When In2BiSbO8 (#71) is calculated with r²SCAN (remark: doubtful: the gap is so narrow that the bands may be inverted), the hole mass (harmonic mean over directions) is 1.540 m_e.
We ran AM05 on neutral N_i in Hf4TiCrC4 (#12) (30-atom cell) and found that its density of states within about 0.4 eV of the Fermi level is 0.481 states/eV per atom.
When LiCaAs (#62) is calculated with MS0, the theoretical band gap is 1.63 eV.
We ran r²SCAN on Hg2Al3GaSe4 (Cm) and found that its energy of formation is -0.61 eV/atom.
When a neutral Zr-on-Ag antisite in Zr4PtAg (P4/mmm) (24-atom cell) is calculated with r²SCAN, the density of states within about 0.4 eV of the Fermi level is 0.759 states/eV per atom.
When AgHg2GaSe3S (#8) is calculated with HSE06, the hole mass (harmonic mean over directions) is 0.227 m_e and the energy of mixing from AgHg2GaSe4 and AgHg2GaS4 in the I-42m structure is 2.829 meV/atom.
We ran r²SCAN on a (110) slab of Sr2V2O7 (#12) (11.8 Å film) and found that its surface energy is 0.56 J/m2.
We ran r2SCAN+rVV10 on Zr3TiNi4Ge4 (#215) and found that its volume is 16.1 Å³/atom.
When As substituting for In in chalcopyrite AgInS2 (I-42d) (1 in 10) is calculated with PBEsol, the substitution energy is 2.06 eV.
We ran LDA on a (010) slab of CdSnO3 (#11) (6.5 Å film) and found that its ionization energy is 6.29 eV.
When neutral V_N (site 4 of 8) in ScGa5Al2N8 (#8) (32-atom cell, from the pure elements) is calculated with PBEsol, the defect formation energy is 4.43 eV.
We ran r²SCAN on a (100) slab of LaSc2Ga4 (#71) (4.1 Å film) and found that its mean distance to the nearest neighbour is 2.655 Å, its distance between the film's outermost nuclei is 2.258 Å and its shortest distance between two atoms is 2.455 Å.